Calculated properties

luzonite Ga₀.₇₅Al₀.₂₅As, Pb_Al, chemically ordered alloy by r²SCAN with HSE06 band edges (remark: such peaks were too low in GaN; this method missed its lab check on levels) -> luminescence peak if a centre of charge 0 captures a hole radiatively 1.21 eV